DFT results

Compound	Space group	Method	Work function Φ [eV]
IrRhLa₃(201)	C2/m, No. 12	r2SCAN	2.46